Simulation summary

Ni₆ZnGa₈ in R3̄, No. 148, neutral gallium vacancy (V_Ga) (6-fold site), supercell size: 30 atoms, reference: pure elements by PET-OMat-S (machine-learned potential) -> formation energy E_f 1.91 eV
Sr2Pd4AuGa3 in P-4m2, neutral Sr vacancy, 30-atom cell, from the pure elements by HSE06 (remark: doubtful: it includes the strain energy of another functional's geometry) -> formation energy E_f 3.20 eV